[r²SCAN ΔSCF on r²SCAN+rVV10 geometries] bare, unpassivated (001) surface of the monoclinic polymorph of HfO₂, F atom (in BF2; bonded to B, and to Hf of the surface) of reacted BF3 (split into BF2 (on Hf and O) and F (on Hf)), adsorption density 0.95 nm⁻² (remark: not checked against measurements; the surface is metastable, as it has a lower form; other products may be lower): F 1s core-electron binding energy shift (ΔCEBE) relative to F bound to B in an isolated BF₃ molecule = -2.76 eV, ΔBE_initial(F 1s) vs. F bonded to B in BF₃(g) = -0.22 eV, F 1s BE shift due to final-state effects, referenced to F bound to B in BF₃ vapor = -2.54 eV